First-principles data

* Na2LiAlF6 (sodium lithium aluminum fluoride) in Fm-3m: PBE static dielectric constant ε0 26.9
* Na2SiO3 in Cmc21: PBEsol static dielectric constant ε0 5.5